Computed values

According to DFT-r2SCAN, Ba2Pd12In5 (space group R-3m) has a volume of 19.4 Å³ per atom.

According to DFT-r2SCAN, Cs3Ta(O2)4 (space group I-42m) has a calculated least direct gap of 4.04 eV.

According to DFT-r2SCAN, RbHgCl3 (space group No. 167) has a formation energy of -1.32 eV per atom.

At the the Bethe-Salpeter equation (on r²SCAN's bands) level, CaO2 (calcium peroxide) (space group No. 15) shows a binding energy of the lowest singlet exciton by the Bethe-Salpeter equation of 1.911 eV, a height of the first bright exciton above the lowest singlet of 1298 meV, a separation of the lowest singlet from the first that isn't dark of 0.000 meV, a total oscillator strength of the first bright exciton of 0.23 per nm³, a best-polarised oscillator strength of the first bright exciton of 0.7 per nm³ and a height of the lowest singlet exciton above the lowest triplet of 1069.0 meV.

According to PBEsol+DMFT at 600 K, Co2Se2BrCl (space group No. 25) has a magnetic ions' share of the states at the poorer edge of the gap by DMFT, taken as 0 if there is no gap or a wide band sets it of 0.0 %.

At the r²SCAN+U+rVV10 level, CoO2 (space group I-42d) shows a largest atomic moment of 2.79 μB, a magnetisation of 0.00 T and a lead of parallel spins over the best other order of -597.1 meV per magnetic atom.

At the r²SCAN+rVV10 level, RbNb3O2N4 (space group Immm) shows a shear modulus of 37 GPa and a Young's modulus of 95 GPa.

According to DFT-r2SCAN, Pd2PbSn3 (space group R3m) has a volume of 23.5 Å³ per atom.